DFT results

hexagonal In4SnC2Se (P-6m2) by TM -> volume per atom 18.6 Å^3/atom
cubic MnCoPtAl (F-43m), (110)-plane biaxial strain: -1% by PBEsol+DMFT -> calculated energy gap 0.00 eV
C6H3F3 (C2/c), at 6 GPa by mBEEF (remark: doubtful) -> direction-averaged hole mass mh (harmonic mean) 3.503 mₑ
tetragonal CsLaSn2O6 (P4/mmm), -1.5% uniaxial strain parallel to [001] by PBEsol -> electron effective mass 0.19 mₑ